Within SOGGA, fluorine-site bromine (Br_F) in cubic LiWF₆ (Fm3̄m) (site fraction 1/24) (remark: doubtful: it includes the strain energy of another functional's geometry) is found to have a substitution energy E_sub of 2.73 eV.
Within HSE06 hybrid DFT, zirconium-site sodium (Na_Zr) in rhombohedral Zr₂V₃Cr (R3̄m) (site fraction 1/8) is found to have a substitution energy E_sub of 3.82 eV.